First-principles data

formula & symmetry & system & functional & distance between Co and its nearest neighbor N in the +3 charge state [angstrom] & distance between Co and its nearest neighbor N in the +2 charge state [angstrom] & distance between Co and its nearest neighbor B in the +1 charge state [angstrom] & distance between Co and its nearest neighbor B in the 0 charge state [angstrom] & distance between Co and its nearest neighbor B in the -1 charge state [angstrom] \\
\hline
monoclinic Al₇BN₈ & Cm & interstitial cobalt, atomically ordered alloy & HSE06 & 1.97 & 1.92 & 1.86 & 1.77 & 1.77 \\